First-principles data

crystal	case	functional	electron affinity [eV]
In₂SeS	As substituting for Se in a sheet, 1 out of 8	WC	5.53
M'-type YTaO₄	(010)-oriented surface, 5.4 Å slab	AM05	2.81